Computed values

| crystal | system | method | remark | result |
|---|---|---|---|---|
| H_i point defect near the interface of a-ZrO2 on a-Al2O3 | 0.6 Å into the amorphous Al2O3 from interface 1, bonded to 1 O at charge +1, bonded to 1 Al + 1 Zr at charge -1 | r2SCAN | one site in one model; the same calculation in HSE06 missed its lab check | thermodynamic transition level ε(+1/-1) relative to the valence band maximum of amorphous ZrO2 3.02 eV |
| H_i point defect near the interface of a-ZrO2 on a-SiO2 | 1.3 Å into the amorphous SiO2 from interface 1, bonded to 1 O at charge +1, bonded to 1 Si at charge -1 | r2SCAN | one site in one model; a metastable level in HSE06; the H stays a proton, with its electrons on the stack's own atoms; its depth differs with its charge; the same calculation in HSE06 missed its lab check | thermodynamic transition level ε(0/-1) relative to the valence band maximum of amorphous ZrO2 1.46 eV |